According to HSE06 on r2SCAN geometries, an O atom (bonded to 1 In and 2 Ga; 1.68 Å from the defect) at an O vacancy (charge +2; the missing O was bonded to 1 In and 3 Ga; nearest metals In at 2.0 Å, Ga at 2.2 Å, Ga at 2.4 Å, Ga at 2.8 Å and Ga at 3.3 Å) in amorphous indium-gallium oxide (1:5 In:Ga) (remark: such values missed their lab check; a learned potential made the glass; includes a lasting rearrangement of the glass) has a quadrupole coupling C_Q of ¹⁷O of 6.41 MHz.
According to LAK on r2SCAN geometries, an O atom (bonded to 1 In and 2 Ga; 3.28 Å from the defect) at interstitial H (charge +1; as a hydroxyl; nearest metals Ga at 2.4 Å, Ga at 2.5 Å, Ga at 2.8 Å, Ga at 2.8 Å and In at 3.2 Å) in amorphous 2:3:1 indium-gallium-zinc oxide (remark: such values missed their lab check; a learned potential made the glass) has a quadrupole coupling C_Q of ¹⁷O of 4.70 MHz.
At the r²SCAN level, an O atom (bonded to 3 In and 1 Ga; to 2 In, 1 Ga and 1 Zn without the defect; 3.82 Å from the defect) at an O vacancy (charge 0; the missing O was bonded to 2 In and 1 Ga; nearest metals In at 1.6 Å, In at 1.8 Å, Ga at 2.8 Å, In at 3.2 Å and In at 3.9 Å) in amorphous In-Ga-Zn oxide (In:Ga:Zn = 4:1:1) (remark: such values missed their lab check; a learned potential made the glass; includes a lasting rearrangement of the glass) shows a quadrupole coupling C_Q of ¹⁷O of 2.52 MHz and a field-gradient asymmetry η of 0.27.
At the LAK on r2SCAN geometries level, an O atom (neighbours Ga at 1.88 Å (which has 4 O), Ga at 1.92 Å (5 O), In at 2.11 Å (4 O); 3.41 Å from the defect) at an O vacancy (charge 0; the missing O was bonded to 2 In and 2 Zn; nearest metals In at 1.8 Å, In at 2.2 Å, Zn at 2.5 Å and Zn at 2.6 Å) in amorphous InGaZnO4 of low density (5.24 g/cm³) (remark: such values missed their lab check; a learned potential made the glass) shows a quadrupole coupling C_Q of ¹⁷O of 3.05 MHz and a field-gradient asymmetry η of 0.73.
According to r²SCAN, an O atom (of a hydroxyl; neighbours Zn at 2.04 Å (which has 5 O), Zn at 2.09 Å (4 O), In at 2.22 Å (6 O); H at 1.011 Å; 1.01 Å from the defect) at an O vacancy holding two H (charge +2; as one H on metal and a hydroxyl; the missing O was bonded to 2 In and 1 Ga; nearest metals Ga at 1.7 Å, In at 2.1 Å, Zn at 3.2 Å, In at 3.3 Å and Zn at 3.4 Å) in amorphous 5:1:6 indium-gallium-zinc oxide (remark: such values missed their lab check; a learned potential made the glass) has a quadrupole coupling C_Q of ¹⁷O of -3.37 MHz and a field-gradient asymmetry η of 0.62.
According to HSE06 on r2SCAN geometries, an O atom (bonded to 1 In and 2 Ga; 2.76 Å from the defect) at interstitial H (charge -1; as H on metal; nearest metals Ga at 1.5 Å, In at 1.9 Å, In at 3.1 Å, Ga at 3.2 Å and Ga at 3.2 Å) in amorphous indium-gallium oxide (1:1 In:Ga) (remark: such values missed their lab check; a learned potential made the glass; usually not the lowest form at this charge) has a quadrupole coupling C_Q of ¹⁷O of 5.04 MHz.
According to HSE06 on r2SCAN geometries, an O atom (bonded to 1 In and 2 Ga; 3.41 Å from the defect) at an O vacancy holding one H (charge +1; as H on metal; the missing O was bonded to 2 In, 1 Ga and 1 Zn; nearest metals Ga at 1.7 Å, In at 2.1 Å, In at 2.6 Å, Zn at 2.6 Å and Ga at 3.7 Å) in amorphous 1:3:2 indium-gallium-zinc oxide (remark: such values missed their lab check; a learned potential made the glass) has a quadrupole coupling C_Q of ¹⁷O of 5.31 MHz.
According to r2SCAN with semicore states, an O atom (bonded to 3 Ga at 1.84 to 1.99 Å) in a-Ga2O3 (pristine, quenched model 4) (remark: such values missed their lab check; a learned potential made the glass) has a quadrupole coupling C_Q of ¹⁷O of 5.27 MHz.
At the r²SCAN level, an O atom (bonded to 2 In and 2 Zn at 1.92 to 2.27 Å) in amorphous 4:2:3 indium-gallium-zinc oxide (pristine, quenched model 5) (remark: such values missed their lab check; a learned potential made the glass) shows a quadrupole coupling C_Q of ¹⁷O of 3.56 MHz and a field-gradient asymmetry η of 0.61.
According to LAK on r2SCAN geometries, an O atom (bonded to 2 In, 1 Ga and 1 Zn; 3.41 Å from the defect) at an O vacancy (charge 0; the missing O was bonded to 2 In and 2 Zn; nearest metals Zn at 1.6 Å, In at 1.7 Å, In at 2.4 Å, Zn at 2.4 Å and Zn at 3.7 Å) in amorphous 2:1:3 indium-gallium-zinc oxide (remark: such values missed their lab check; a learned potential made the glass) has a quadrupole coupling C_Q of ¹⁷O of -2.28 MHz.
According to HSE06 on r2SCAN geometries, an O atom (bonded to 1 In and 3 Zn; 3.59 Å from the defect) at an O vacancy holding one H (charge -1; as H on metal; the missing O was bonded to 1 In, 1 Ga and 1 Zn; nearest metals Ga at 2.0 Å, In at 2.1 Å, Zn at 2.4 Å, In at 3.2 Å and Zn at 3.5 Å) in amorphous 1:1:4 indium-gallium-zinc oxide (remark: such values missed their lab check; a learned potential made the glass; it may ionize in a larger cell; metals trap two of the electrons, and in HSE06 such forms are almost never as stable as charge +1) has a quadrupole coupling C_Q of ¹⁷O of -2.42 MHz.
According to HSE06 on r2SCAN geometries, an O atom (bonded to 1 In and 2 Ga; 3.57 Å from the defect) at interstitial H (charge -1; as a hydroxyl; nearest metals Ga at 2.4 Å, Zn at 2.4 Å, Ga at 2.6 Å, In at 2.8 Å and Zn at 2.9 Å) in amorphous 2:2:1 indium-gallium-zinc oxide (remark: such values missed their lab check; a learned potential made the glass; it may ionize in a larger cell; metals trap two of the electrons, and in HSE06 such forms are almost never as stable as charge +1) has a quadrupole coupling C_Q of ¹⁷O of 5.38 MHz.
At the r2SCAN with semicore states level, an O atom (bonded to 1 In, 1 Ga and 1 Zn at 1.86 to 2.17 Å) in amorphous 3:1:2 indium-gallium-zinc oxide (pristine, quenched model 1) (remark: such values missed their lab check; a learned potential made the glass) shows a quadrupole coupling C_Q of ¹⁷O of 2.79 MHz.
At the LAK on r2SCAN geometries level, an O atom (neighbours Ga at 1.80 Å (which has 4 O), Zn at 1.93 Å (4 O), Zn at 1.99 Å (4 O); 3.05 Å from the defect) at interstitial H (charge -1; as H on metal; nearest metals Ga at 1.6 Å, Zn at 2.0 Å, Zn at 2.1 Å, Zn at 3.2 Å and Zn at 3.3 Å) in amorphous 1:3:6 indium-gallium-zinc oxide (remark: such values missed their lab check; a learned potential made the glass; usually not the lowest form at this charge) shows a quadrupole coupling C_Q of ¹⁷O of 4.49 MHz and a field-gradient asymmetry η of 0.77.
At the LAK on r2SCAN geometries level, an O atom (bonded to 4 In; 2.82 Å from the defect) at an O vacancy holding two H (charge 0; as two H on metals; the missing O was bonded to 2 In and 2 Zn; nearest metals Zn at 2.0 Å, In at 2.1 Å, In at 2.2 Å, Zn at 2.5 Å and Zn at 3.4 Å) in amorphous 2:1:1 indium-gallium-zinc oxide (remark: such values missed their lab check; a learned potential made the glass) shows a quadrupole coupling C_Q of ¹⁷O of 2.17 MHz.
According to HSE06 on r2SCAN geometries, an O atom (bonded to 2 In and 1 Zn; 3.95 Å from the defect) at an O vacancy (charge +2; the missing O was bonded to 2 In and 1 Zn; nearest metals In at 2.3 Å, In at 2.4 Å, Zn at 2.8 Å, In at 2.8 Å and In at 3.1 Å) in amorphous 2:1:2 indium-gallium-zinc oxide (remark: such values missed their lab check; a learned potential made the glass) has a quadrupole coupling C_Q of ¹⁷O of 4.12 MHz.
At the HSE06 on r2SCAN geometries level, an O atom (bonded to 2 Ga and 1 Zn; 2.87 Å from the defect) at an O vacancy holding one H (charge +1; as H on metal; the missing O was bonded to 1 Ga and 3 Zn; nearest metals Zn at 1.7 Å, Zn at 1.9 Å, Zn at 2.1 Å, Ga at 2.7 Å and In at 3.5 Å) in amorphous 1:2:1 indium-gallium-zinc oxide (remark: such values missed their lab check; a learned potential made the glass) shows a quadrupole coupling C_Q of ¹⁷O of 5.54 MHz.
According to LAK on r2SCAN geometries, an O atom (bonded to 1 Ga and 2 Zn; 2.68 Å from the defect) at interstitial H (charge -1; as H on metal; nearest metals Ga at 1.6 Å, Zn at 2.5 Å, Ga at 2.7 Å, In at 2.9 Å and In at 3.3 Å) in amorphous 1:4:1 indium-gallium-zinc oxide (remark: such values missed their lab check; a learned potential made the glass; usually not the lowest form at this charge) has a quadrupole coupling C_Q of ¹⁷O of 5.03 MHz.
According to LAK on r2SCAN geometries, an O atom (bonded to 1 Ga and 3 Zn; 3.72 Å from the defect) at interstitial H (charge -1; as H on metal; nearest metals Zn at 1.6 Å, Zn at 1.7 Å, Zn at 2.9 Å, Ga at 3.0 Å and Zn at 3.2 Å) in amorphous gallium-zinc oxide (1:2 Ga:Zn) (remark: such values missed their lab check; a learned potential made the glass; usually not the lowest form at this charge) has a quadrupole coupling C_Q of ¹⁷O of -1.55 MHz.
At the r²SCAN level, an O atom (bonded to 4 In at 2.11 to 2.31 Å) in amorphous 10:1:1 indium-gallium-zinc oxide (pristine, quenched model 1) (remark: such values missed their lab check; a learned potential made the glass) shows a quadrupole coupling C_Q of ¹⁷O of 1.83 MHz and a field-gradient asymmetry η of 0.58.
According to HSE06 on r2SCAN geometries, an O atom (bonded to 2 Ga and 1 Zn at 1.86 to 2.04 Å) (the lower in coupling of 2 such) in amorphous gallium-zinc oxide (5:1 Ga:Zn) (pristine, quenched model 2) (remark: such values missed their lab check; a learned potential made the glass) has a quadrupole coupling C_Q of ¹⁷O of 5.60 MHz.
According to LAK on r2SCAN geometries, an O atom (bonded to 1 In and 2 Ga; 3.05 Å from the defect) at an O vacancy (charge +2; the missing O was bonded to 2 In and 1 Ga; nearest metals Ga at 2.1 Å, In at 2.4 Å, In at 2.7 Å, Ga at 3.0 Å and Ga at 3.4 Å) in amorphous indium-gallium oxide (1:2 In:Ga) (remark: such values missed their lab check; a learned potential made the glass) has a quadrupole coupling C_Q of ¹⁷O of 5.74 MHz.
According to HSE06 on r2SCAN geometries, an O atom (bonded to 4 In at 2.22 to 2.47 Å) in a-In2O3 (pristine, quenched model 4) (remark: such values missed their lab check; a learned potential made the glass) has a quadrupole coupling C_Q of ¹⁷O of -2.94 MHz.
At the LAK on r2SCAN geometries level, an O atom (bonded to 3 Zn; to 4 Zn without the defect; 2.08 Å from the defect) at an O vacancy (charge +2; the missing O was bonded to 1 In and 3 Zn; nearest metals Zn at 2.0 Å, Zn at 2.0 Å, Zn at 2.3 Å, In at 2.4 Å and In at 3.3 Å) in amorphous 1:1:2 indium-gallium-zinc oxide (remark: such values missed their lab check; a learned potential made the glass; includes a lasting rearrangement of the glass) shows a quadrupole coupling C_Q of ¹⁷O of 3.89 MHz.